First-principles data

single Mn adatom on Ru(0001) with both in-plane lattice constants reduced by 1.5%
functional: r2SCAN+rVV10
closest Ru separation at the energetically most favourable adsorption site: 2.54 Å
adatom z coordinate at its ground-state site, with the clean surface's topmost atom at z = 0: 2.00 Å
Bader charge at the most stable site: 0.61 e
absolute value of the Hirshfeld-projected spin moment on the adatom, most stable site: 4.43 μB
hcp-site energy referenced to the fcc site: -0.108 eV